Calculated properties

HSE06 hybrid DFT run on Mg6CdZnO8 in C2/m, neutral O-site vacancy (site 2 of 4), 32 atoms/cell finished: average outward displacement of the defect's nearest neighbors = -0.025 Å, largest displacement magnitude among host-lattice atoms = 0.614 Å
HSE06 hybrid DFT run on SiC2N4 in Pn-3m finished: computed widest DOS gap near the Fermi level E_F = 5.568 eV, computed electronic gap between occupied and empty levels = 5.568 eV